Relaxed structures from a DFT study of these cases:
- a Si dangling bond (backed by two O and one Si) with added S near the interface of SiO2 on Si(001) (model 2)
- a Si dangling bond (backed by two O and one Si) near the interface of SiO2 on Si(001) (model 2)

They can include metastable forms and reference structures, such as a clean host or a free molecule. Learned potentials proposed many of the starting structures, and made any amorphous part.

A periodic cell (H5O84SSi167, charge -1), relaxed in r2SCAN:
257
Lattice="12.1738 0 0 0 12.1738 0 0.0833 -0.0539 29.9199" pbc="T T T"
H 12.125 8.181 0.056
Si 9.064 6.93 0.205
Si 7.006 10.726 0.552
Si 4.101 5.251 0.677
O 7.855 7.917 0.672
Si 0.933 0.388 0.802
O 8.612 5.556 0.932
Si 10.053 2.995 1.115
O 3.898 6.809 1.062
Si 11.166 7.745 1.087
O 2.052 11.415 1.141
H 3.52 1.226 1.162
Si 4.908 1.753 1.242
Si 0.013 4.081 1.234
Si 10.907 11.626 1.257
O 3.008 9.107 1.886
Si 7.324 8.829 1.952
Si 6.153 0.048 2.224
Si 1.142 2.321 2.29
Si 8.741 4.589 2.251
Si 4.745 3.763 2.375
Si 3.559 7.657 2.419
Si 9.934 1.133 2.494
Si 12.067 6.066 2.462
Si 11.005 9.644 2.469
Si 2.524 10.567 2.459
Si 6.746 4.279 3.543
Si 5.602 8.004 3.519
Si 7.942 0.656 3.643
Si 9.044 9.187 3.627
Si 4.36 11.502 3.625
Si 2.963 3.009 3.68
Si 1.811 6.684 3.701
Si 10.288 5.465 3.827
Si 0.649 10.224 3.83
Si 11.663 1.808 3.878
Si 6.15 6.135 4.906
Si 3.696 1.176 4.98
Si 7.33 2.482 4.99
Si 2.412 4.85 5.049
Si 4.959 9.725 5.025
Si 8.511 10.995 5.028
Si 9.66 7.356 5.054
Si 0.069 12.109 5.137
Si 10.996 3.661 5.158
Si 1.246 8.439 5.173
Si 4.313 5.493 6.31
Si 1.916 0.579 6.423
Si 5.512 1.84 6.351
Si 9.133 3.046 6.425
Si 7.878 6.716 6.414
Si 11.526 7.9 6.439
Si 3.128 9.109 6.413
Si 6.723 10.373 6.415
Si 10.356 11.547 6.414
Si 0.64 4.29 6.485
Si 6.121 0.03 7.749
Si 4.924 3.676 7.711
Si 9.76 1.21 7.763
Si 1.283 2.425 7.769
Si 8.53 4.888 7.769
Si 12.175 6.107 7.825
Si 3.715 7.288 7.751
Si 7.303 8.548 7.777
Si 10.967 9.738 7.793
Si 2.519 10.944 7.782
Si 7.943 0.612 9.123
Si 11.608 1.814 9.104
Si 3.116 3.057 9.102
Si 6.721 4.273 9.134
Si 1.874 6.731 9.126
Si 5.496 7.934 9.147
Si 9.129 9.145 9.134
Si 0.661 10.35 9.116
Si 4.324 11.599 9.142
Si 10.346 5.49 9.158
Si 2.518 4.889 10.446
Si 0.057 -0.001 10.48
Si 3.713 1.248 10.509
Si 7.318 2.42 10.484
Si 10.97 3.63 10.462
Si 6.146 6.122 10.495
Si 9.744 7.344 10.498
Si 1.286 8.557 10.511
Si 4.906 9.779 10.506
Si 8.552 10.977 10.5
Si 0.671 4.255 11.736
Si 9.139 3.024 11.83
Si 4.332 5.502 11.841
Si 11.582 7.983 11.82
Si 10.406 11.573 11.843
Si 1.885 0.593 11.854
Si 5.519 1.853 11.909
Si 7.945 6.758 11.89
Si 3.105 9.187 11.903
Si 6.727 10.393 11.862
Si 0.044 6.095 13.026
Si 1.274 2.458 13.125
Si 9.75 1.197 13.204
Si 8.516 4.859 13.158
Si 3.796 7.344 13.196
Si 6.058 -0.013 13.272
Si 4.976 3.724 13.256
Si 7.382 8.636 13.254
Si 11.055 9.803 13.266
Si 2.47 10.987 13.329
Si 1.84 6.769 14.325
Si 10.42 5.432 14.357
Si 11.627 1.851 14.472
Si 3.095 3.061 14.481
Si 7.903 0.583 14.576
Si 5.61 7.951 14.629
Si 9.231 9.259 14.626
Si 6.771 4.392 14.689
Si 0.649 10.41 14.747
Si 4.278 11.538 14.755
Si 2.416 4.963 15.635
Si 9.673 7.196 15.666
Si 10.956 3.646 15.807
Si 7.382 2.461 15.884
Si 1.261 8.41 15.909
Si 12.182 0.195 16.03
Si 3.673 1.323 15.961
Si 6.505 6.337 16.123
O 8.204 6.635 16.096
Si 4.853 9.616 16.119
Si 8.541 11.05 16.093
Si 4.106 5.987 16.837
Si 0.566 4.547 16.982
Si 11.615 7.403 17.039
Si 5.549 1.988 17.245
Si 9.328 2.634 17.199
Si 10.125 0.304 17.251
Si 3.231 8.173 17.285
Si 1.808 1.005 17.36
Si 6.79 10.051 17.431
O 12.166 5.966 17.62
O 6.532 6.769 17.791
O 5.284 3.333 18.117
O 5.941 0.826 18.312
H 2.168 12.061 18.27
O 11.387 8.317 18.368
Si 1.479 3.109 18.546
Si 4.266 4.512 18.598
Si 7.261 7.993 18.564
O 9.097 3.411 18.66
O 8.855 7.736 18.905
O 2.975 8.375 18.911
Si 6.009 11.555 19.034
O 2.899 3.732 19.09
O 9.738 10.152 19.209
Si 10.149 8.608 19.347
Si 10.43 11.605 19.396
O 4.517 11.249 19.618
O 0.475 2.992 19.823
O 12.004 11.54 19.848
O 5.005 5.188 19.877
Si 8.845 3.213 20.251
O 7.038 11.646 20.293
O 7.865 1.95 20.469
Si 2.776 8.218 20.51
S 6.301 8.184 20.465
O 9.632 0.072 20.659
O 1.213 7.952 20.834
O 10.704 8.403 20.845
O 2.287 12.081 20.78
Si 5.184 6.412 20.898
Si 3.614 11.142 20.949
Si 8.094 0.448 21.023
O 10.273 2.917 20.963
O 8.117 4.461 21.014
Si 0.705 12.013 21.139
Si 11.859 2.722 21.194
O 3.687 7.025 21.173
O 3.17 9.617 21.215
Si 11.988 7.809 21.623
O 0.117 1.242 21.681
O 11.659 6.236 21.767
O 5.992 5.71 22.138
O 4.5 11.62 22.214
O 0.587 10.927 22.309
O 0.095 3.741 22.371
Si 7.204 4.65 22.358
H 7.92 0.36 22.476
O 6.607 3.197 22.791
Si 11.943 5.2 22.957
O 12.052 8.562 23.072
Si 12.117 10.117 23.524
O 8.12 5.152 23.611
O 1.053 5.756 23.746
O 4.871 1.469 23.795
O 10.637 10.723 23.797
Si 4.51 12.074 23.755
O 10.713 5.22 23.991
Si 6.04 2.512 24.142
O 3.042 11.783 24.374
Si 9.327 4.723 24.605
O 5.615 11.306 24.637
O 9.425 3.105 24.715
O 0.891 10.306 24.84
O 8.134 10.598 24.769
O 7.221 1.738 24.956
O 3.178 5.186 25.004
O 5.563 6.3 24.994
O 6.268 8.816 24.98
Si 9.654 11.047 25.035
O 5.41 3.682 25.053
Si 1.596 5.38 25.2
O 9.597 0.483 25.276
Si 6.662 10.334 25.357
Si 8.755 1.854 25.481
Si 4.684 5.039 25.492
Si 2.294 10.853 25.455
O 0.925 3.959 25.649
Si 5.998 7.546 25.919
O 3.249 9.62 25.891
O 9.15 5.406 26.07
O 1.253 6.609 26.204
O 10.232 10.116 26.227
O 2.876 2.391 26.529
O 0.408 1.531 26.826
Si 1.353 2.873 26.779
O 7.339 7.206 26.755
O 2.05 11.674 26.825
O 4.812 7.855 26.977
O 6.627 10.497 26.989
O 8.76 2.219 27.053
H 3.598 2.592 27.134
O 4.666 5.084 27.112
Si 8.242 5.977 27.281
Si 3.683 8.95 27.309
O 11.972 8.474 27.503
Si 1.046 7.403 27.601
Si 11.067 9.838 27.571
Si 0.849 0.185 27.65
O 7.261 4.766 27.753
O 11.927 11.188 27.839
O 2.377 8.262 27.972
O 5.398 2.869 28.084
Si 5.727 4.463 28.146
O 1.178 3.639 28.175
O 5.476 0.257 28.287
O 4.37 10.029 28.32
Si 5.795 10.829 28.369
O 9.259 0.133 28.515
O 9.128 6.545 28.52
Si 8.855 1.702 28.563
O 0.86 6.233 28.725
O 9.957 9.755 28.774
O 1.266 0.68 29.14
Si 5.837 1.64 29.059
O 7.43 1.796 29.314
Si 1.29 4.76 29.312
O 9.854 2.632 29.426
O 5.465 5.102 29.597
Si 9.366 11.071 29.6
O 2.855 4.747 29.785

A periodic cell (H5O84SSi167, net moment 1 μB), relaxed in r2SCAN:
257
Lattice="12.1738 0 0 0 12.1738 0 0.0833 -0.0539 29.9199" pbc="T T T"
H 12.139 8.174 0.062
Si 9.069 6.931 0.197
Si 7.007 10.728 0.534
Si 4.108 5.25 0.673
O 7.861 7.919 0.672
Si 0.934 0.386 0.8
O 8.613 5.56 0.93
Si 10.055 2.994 1.102
O 3.9 6.806 1.068
Si 11.168 7.743 1.083
H 3.519 1.224 1.164
Si 4.907 1.75 1.233
Si 0.017 4.081 1.222
O 2.048 11.413 1.152
Si 10.905 11.626 1.255
Si 7.323 8.835 1.94
O 3.002 9.103 1.898
Si 6.152 0.044 2.214
Si 8.739 4.585 2.24
Si 1.138 2.321 2.287
Si 4.743 3.758 2.371
Si 3.559 7.653 2.421
Si 9.929 1.133 2.489
Si 12.062 6.06 2.459
Si 11.001 9.642 2.466
Si 2.521 10.564 2.465
Si 6.744 4.274 3.537
Si 5.603 8.004 3.519
Si 7.935 0.656 3.639
Si 9.038 9.188 3.626
Si 4.362 11.502 3.624
Si 2.961 3.005 3.675
Si 1.804 6.678 3.699
Si 10.282 5.458 3.823
Si 0.639 10.222 3.834
Si 11.658 1.807 3.874
Si 6.149 6.131 4.899
Si 3.69 1.173 4.98
Si 7.32 2.479 4.99
Si 2.412 4.846 5.043
Si 9.655 7.352 5.047
Si 4.957 9.723 5.023
Si 8.505 10.995 5.026
Si 0.061 12.107 5.138
Si 10.988 3.655 5.157
Si 1.242 8.432 5.17
Si 4.31 5.491 6.304
Si 1.909 0.579 6.424
Si 5.502 1.841 6.355
Si 9.123 3.042 6.425
Si 7.87 6.714 6.411
Si 11.513 7.899 6.435
Si 3.12 9.106 6.408
Si 6.716 10.377 6.419
Si 10.347 11.55 6.417
Si 0.635 4.293 6.474
Si 4.91 3.677 7.714
Si 3.71 7.282 7.743
Si 6.113 0.031 7.758
Si 9.75 1.208 7.772
Si 1.275 2.432 7.762
Si 8.524 4.885 7.766
Si 12.17 6.105 7.816
Si 7.297 8.545 7.773
Si 10.958 9.736 7.79
Si 2.511 10.936 7.78
Si 7.935 0.611 9.139
Si 11.603 1.839 9.1
Si 3.097 3.065 9.108
Si 6.711 4.271 9.131
Si 1.865 6.731 9.114
Si 5.481 7.934 9.143
Si 9.115 9.147 9.135
Si 0.649 10.353 9.11
Si 4.312 11.595 9.145
Si 10.337 5.494 9.152
Si 0.06 0.019 10.455
Si 3.699 1.246 10.501
Si 7.317 2.43 10.493
Si 10.962 3.647 10.476
Si 2.485 4.895 10.455
Si 6.133 6.119 10.484
Si 9.739 7.342 10.491
Si 1.273 8.55 10.497
Si 4.901 9.768 10.513
Si 8.54 10.966 10.516
Si 1.877 0.605 11.849
Si 0.638 4.292 11.779
Si 4.31 5.499 11.832
Si 11.569 7.991 11.811
Si 10.411 11.617 11.807
Si 5.513 1.832 11.896
Si 9.129 3.056 11.855
Si 7.924 6.762 11.878
Si 3.075 9.191 11.892
Si 6.713 10.363 11.892
Si 1.26 2.465 13.128
Si 12.144 6.124 13.091
Si 9.747 1.215 13.198
Si 4.956 3.701 13.223
Si 8.495 4.902 13.186
Si 3.773 7.341 13.177
Si 11.088 9.854 13.197
Si 6.056 -0.023 13.278
Si 7.401 8.594 13.288
Si 2.474 10.991 13.322
Si 1.812 6.79 14.344
Si 11.611 1.877 14.48
Si 3.098 3.027 14.484
Si 10.325 5.511 14.485
Si 7.911 0.583 14.565
Si 5.575 7.919 14.633
Si 9.288 9.338 14.553
Si 6.742 4.329 14.675
Si 0.65 10.431 14.729
Si 4.287 11.502 14.756
Si 2.353 4.926 15.596
Si 10.91 3.659 15.83
Si 9.887 7.44 15.761
Si 7.381 2.431 15.9
Si 1.379 8.479 15.923
Si 12.159 0.195 16.017
Si 3.665 1.274 15.961
Si 5.985 6.086 16.099
Si 4.925 9.594 16.149
Si 8.535 11.046 16.073
O 8.516 7.402 16.608
Si 0.545 4.52 16.995
Si 3.858 5.928 17.008
Si 11.812 7.477 17.102
Si 5.548 1.9 17.249
Si 9.325 2.589 17.234
Si 10.118 0.265 17.255
Si 1.791 0.955 17.348
Si 3.283 8.242 17.348
Si 6.888 9.909 17.432
O 0.096 5.983 17.615
O 6.674 6.361 17.578
O 5.24 3.235 18.124
Si 7.64 7.66 18.051
O 5.995 0.693 18.233
H 2.145 12.001 18.246
Si 1.437 3.031 18.547
O 11.505 8.304 18.459
O 9.107 3.349 18.69
Si 4.23 4.373 18.7
O 2.905 8.441 18.932
Si 6.046 11.434 19.016
O 2.855 3.598 19.142
O 8.986 7.568 19.051
O 9.761 10.072 19.166
Si 10.213 8.542 19.41
Si 10.428 11.531 19.393
O 4.533 11.205 19.585
O 0.379 2.925 19.772
O 12.004 11.505 19.837
S 6.229 8.023 19.901
O 4.967 5.026 19.965
Si 8.84 3.151 20.285
O 7.045 11.58 20.286
O 7.849 1.892 20.482
Si 2.825 8.219 20.546
O 9.623 0.004 20.644
O 2.294 12.03 20.734
Si 5.251 6.404 20.786
O 1.277 7.942 20.919
O 10.784 8.463 20.913
Si 3.646 11.129 20.935
Si 8.089 0.384 21.024
O 10.251 2.824 21.01
O 8.147 4.426 21.012
O 3.753 7.011 21.124
Si 0.72 11.966 21.125
Si 11.845 2.667 21.197
O 3.247 9.605 21.257
O 0.153 1.203 21.677
Si 12.041 7.812 21.687
O 11.677 6.241 21.776
O 6.104 5.816 22.064
O 4.516 11.675 22.181
O 0.106 3.727 22.324
Si 7.235 4.692 22.345
O 0.607 10.88 22.294
H 7.921 0.292 22.477
O 6.579 3.266 22.789
Si 11.968 5.18 22.942
O 12.095 8.541 23.148
Si 12.142 10.113 23.544
O 8.162 5.163 23.602
O 1.093 5.716 23.721
Si 4.531 12.099 23.732
O 4.884 1.494 23.785
O 10.662 10.728 23.796
O 10.756 5.198 23.994
Si 6.049 2.541 24.132
O 3.069 11.798 24.362
Si 9.359 4.724 24.602
O 5.641 11.317 24.596
O 9.451 3.107 24.723
O 8.154 10.597 24.763
O 7.242 1.75 24.914
O 0.911 10.344 24.853
O 3.196 5.183 25.023
O 5.584 6.296 24.987
O 6.282 8.822 24.963
Si 9.672 11.05 25.03
O 5.427 3.679 25.089
Si 1.611 5.365 25.191
O 9.609 0.486 25.273
Si 6.675 10.342 25.332
Si 8.764 1.856 25.469
Si 4.703 5.045 25.503
Si 2.326 10.874 25.452
O 0.94 3.947 25.644
Si 6.019 7.551 25.901
O 3.276 9.633 25.877
O 9.176 5.41 26.067
O 1.245 6.598 26.185
O 10.249 10.124 26.227
O 2.888 2.376 26.541
O 7.36 7.214 26.739
O 0.421 1.523 26.827
Si 1.366 2.864 26.776
O 2.086 11.684 26.831
O 8.74 2.21 27.046
O 4.835 7.86 26.961
O 6.624 10.514 26.967
H 3.618 2.611 27.124
O 4.687 5.103 27.125
Si 8.262 5.986 27.269
Si 3.699 8.949 27.289
O 11.983 8.468 27.5
Si 0.872 0.18 27.648
Si 1.057 7.397 27.58
Si 11.087 9.836 27.565
O 7.284 4.779 27.761
O 11.956 11.178 27.844
O 2.392 8.254 27.943
O 5.421 2.881 28.087
Si 5.75 4.475 28.15
O 1.185 3.634 28.173
O 5.47 0.263 28.282
O 4.377 10.024 28.314
Si 5.794 10.834 28.345
O 9.274 0.129 28.509
O 9.142 6.555 28.516
Si 8.855 1.695 28.552
O 0.877 6.235 28.717
O 9.976 9.752 28.772
O 1.276 0.679 29.144
Si 5.844 1.642 29.051
O 7.438 1.775 29.322
Si 1.301 4.762 29.299
O 9.854 2.628 29.418
O 5.481 5.103 29.608
Si 9.375 11.066 29.588
O 2.863 4.743 29.785

A periodic cell (H5O84SSi167, charge +1), relaxed in r2SCAN:
257
Lattice="12.1738 0 0 0 12.1738 0 0.0833 -0.0539 29.9199" pbc="T T T"
H 12.138 8.183 0.065
Si 9.064 6.936 0.203
Si 7.001 10.731 0.548
Si 4.105 5.261 0.677
O 7.858 7.925 0.677
Si 0.931 0.389 0.798
O 8.612 5.567 0.94
Si 10.053 2.998 1.11
O 3.911 6.818 1.071
Si 11.167 7.748 1.085
O 2.049 11.419 1.149
H 3.516 1.23 1.179
Si 4.904 1.758 1.24
Si 0.013 4.084 1.228
Si 10.904 11.63 1.255
Si 7.323 8.838 1.948
O 3.007 9.111 1.899
Si 6.152 0.053 2.22
Si 8.741 4.591 2.248
Si 1.14 2.324 2.286
Si 4.745 3.768 2.373
Si 3.562 7.662 2.422
Si 9.934 1.137 2.494
Si 12.064 6.066 2.461
Si 11.004 9.647 2.467
Si 2.523 10.573 2.462
Si 6.745 4.282 3.54
Si 5.606 8.011 3.523
Si 7.941 0.66 3.639
Si 9.044 9.192 3.627
Si 4.362 11.51 3.624
Si 2.962 3.014 3.675
Si 1.808 6.686 3.7
Si 10.287 5.464 3.829
Si 0.644 10.228 3.833
Si 11.663 1.812 3.877
Si 6.153 6.138 4.902
Si 3.695 1.183 4.977
Si 7.33 2.485 4.986
Si 2.413 4.854 5.046
Si 9.662 7.36 5.05
Si 4.96 9.732 5.021
Si 8.51 11 5.025
Si 0.067 12.113 5.139
Si 10.995 3.66 5.161
Si 1.248 8.442 5.173
Si 5.514 1.845 6.345
Si 4.315 5.498 6.304
Si 1.916 0.587 6.42
Si 9.13 3.046 6.426
Si 7.878 6.721 6.41
Si 11.522 7.905 6.438
Si 3.129 9.117 6.409
Si 6.722 10.381 6.414
Si 10.352 11.553 6.415
Si 0.64 4.298 6.482
Si 6.121 0.037 7.748
Si 4.928 3.681 7.702
Si 3.717 7.292 7.742
Si 9.753 1.208 7.771
Si 1.283 2.434 7.765
Si 8.533 4.892 7.763
Si 12.177 6.114 7.824
Si 7.302 8.552 7.77
Si 10.966 9.744 7.792
Si 2.523 10.952 7.778
Si 7.936 0.608 9.137
Si 11.606 1.827 9.099
Si 3.123 3.062 9.092
Si 6.723 4.276 9.126
Si 1.878 6.74 9.118
Si 5.493 7.941 9.141
Si 9.12 9.151 9.133
Si 0.663 10.361 9.106
Si 4.327 11.612 9.142
Si 10.342 5.498 9.157
Si 2.527 4.894 10.43
Si 0.064 0.013 10.465
Si 3.718 1.261 10.509
Si 7.321 2.43 10.484
Si 10.972 3.643 10.463
Si 6.148 6.127 10.481
Si 9.742 7.353 10.493
Si 1.288 8.568 10.496
Si 4.907 9.785 10.499
Si 8.546 10.964 10.52
Si 0.685 4.263 11.722
Si 1.889 0.607 11.845
Si 9.137 3.029 11.838
Si 4.336 5.509 11.832
Si 11.58 8.003 11.8
Si 10.416 11.594 11.824
Si 5.528 1.861 11.914
Si 7.932 6.76 11.89
Si 3.098 9.213 11.888
Si 6.705 10.38 11.889
Si 0.043 6.107 12.985
Si 1.275 2.468 13.118
Si 9.762 1.202 13.201
Si 8.519 4.875 13.162
Si 3.777 7.356 13.162
Si 11.062 9.828 13.236
Si 6.062 -0.004 13.28
Si 4.981 3.743 13.259
Si 7.37 8.603 13.286
Si 2.466 11.003 13.323
Si 10.443 5.44 14.337
Si 1.814 6.816 14.294
Si 11.636 1.859 14.474
Si 3.106 3.038 14.479
Si 7.926 0.57 14.569
Si 9.247 9.298 14.605
Si 6.782 4.346 14.727
Si 5.524 7.938 14.681
Si 0.64 10.445 14.736
Si 4.274 11.558 14.746
Si 2.43 4.993 15.549
Si 9.811 7.263 15.608
Si 10.997 3.671 15.796
Si 7.44 2.428 15.9
Si 1.268 8.456 15.899
Si 12.185 0.209 16.041
Si 3.686 1.324 15.979
Si 6.744 6.374 16.054
O 8.336 6.748 16.117
Si 4.865 9.666 16.142
Si 8.558 11.055 16.106
Si 0.61 4.573 17.008
Si 3.863 6.065 16.955
Si 11.665 7.435 17.054
Si 5.583 1.977 17.24
Si 9.38 2.643 17.229
Si 10.145 0.296 17.283
Si 3.206 8.33 17.314
Si 1.819 0.997 17.375
Si 6.804 10.054 17.449
O 12.213 5.99 17.625
O 6.502 6.702 17.688
O 5.343 3.391 18.02
O 5.911 0.836 18.343
H 2.175 12.054 18.284
O 11.361 8.326 18.369
Si 7.233 7.944 18.521
Si 1.512 3.096 18.56
Si 4.312 4.487 18.613
O 9.102 3.437 18.66
O 8.826 7.698 18.866
O 2.93 8.429 18.928
O 2.957 3.697 19.072
Si 6.003 11.557 19.065
O 9.692 10.126 19.214
Si 10.109 8.581 19.35
Si 10.415 11.566 19.426
O 4.515 11.215 19.625
O 0.497 3.039 19.819
O 5.046 5.18 19.863
O 11.991 11.483 19.854
Si 8.854 3.221 20.26
O 7.037 11.651 20.31
O 7.883 1.945 20.443
S 6.248 8.171 20.385
Si 2.75 8.224 20.538
O 9.627 0.05 20.678
O 1.187 7.965 20.836
O 10.664 8.356 20.837
O 2.278 12.042 20.753
O 10.29 2.915 20.938
Si 5.174 6.4 20.907
Si 8.095 0.456 21.042
O 8.116 4.46 21.019
Si 3.615 11.129 20.97
O 3.664 6.995 21.133
Si 0.701 11.983 21.137
Si 11.874 2.727 21.191
O 3.19 9.597 21.254
O 0.129 1.235 21.628
Si 11.961 7.795 21.633
O 11.666 6.217 21.762
O 5.997 5.72 22.133
O 4.498 11.638 22.213
O 0.585 10.922 22.321
O 0.103 3.73 22.375
Si 7.206 4.647 22.373
H 7.913 0.391 22.492
O 6.595 3.198 22.785
Si 11.946 5.191 22.967
O 12.019 8.562 23.066
Si 12.104 10.114 23.539
O 8.118 5.155 23.616
O 1.054 5.757 23.746
O 4.859 1.477 23.796
O 10.63 10.73 23.799
Si 4.503 12.081 23.766
O 10.708 5.213 23.983
Si 6.031 2.515 24.147
O 3.032 11.773 24.366
Si 9.327 4.722 24.615
O 5.612 11.312 24.634
O 9.417 3.105 24.716
O 0.888 10.289 24.843
O 8.128 10.602 24.767
O 7.216 1.737 24.947
O 3.176 5.187 25.002
O 5.557 6.307 24.992
O 6.26 8.821 24.978
Si 9.646 11.05 25.043
O 5.414 3.693 25.051
Si 1.596 5.383 25.207
O 9.591 0.486 25.28
Si 6.657 10.337 25.359
Si 8.747 1.854 25.486
Si 4.681 5.046 25.497
Si 2.29 10.848 25.458
O 0.916 3.967 25.652
Si 5.996 7.551 25.92
O 3.249 9.619 25.895
O 9.155 5.41 26.074
O 1.252 6.617 26.201
O 10.228 10.116 26.229
O 2.874 2.393 26.503
O 7.342 7.212 26.747
O 0.404 1.537 26.829
Si 1.354 2.873 26.774
O 2.042 11.676 26.82
O 4.814 7.858 26.983
O 6.621 10.502 26.99
O 8.743 2.222 27.056
H 3.595 2.574 27.116
O 4.665 5.089 27.115
Si 8.241 5.984 27.281
Si 3.681 8.949 27.314
O 11.97 8.477 27.508
Si 0.843 0.188 27.648
Si 1.044 7.406 27.601
Si 11.065 9.839 27.573
O 7.262 4.773 27.754
O 11.92 11.192 27.843
O 2.376 8.262 27.977
O 5.401 2.874 28.083
Si 5.729 4.468 28.146
O 1.203 3.634 28.178
O 5.469 0.262 28.29
O 4.365 10.031 28.325
Si 5.786 10.833 28.366
O 9.255 0.135 28.516
O 9.126 6.552 28.522
Si 8.848 1.703 28.564
O 0.854 6.233 28.722
O 9.955 9.755 28.779
O 1.265 0.68 29.14
Si 5.835 1.644 29.056
O 7.427 1.793 29.325
Si 1.294 4.764 29.306
O 9.851 2.631 29.427
O 5.467 5.103 29.6
Si 9.362 11.072 29.597
O 2.851 4.761 29.801
